Calculated properties

| Crystal | Space group | System | Functional | Remark | Energy relative to the P63/mmc structure [meV/atom] |
|---|---|---|---|---|---|
| rhombohedral graphite (C) | R-3m | started as R-3m (form 2) | rev-vdW-DF2 | - | 0.21 |
| D03 Mn$_{3}$Ge | - | - | revTPSS | doubtful: it includes the strain energy of another functional's geometry | -74.84 |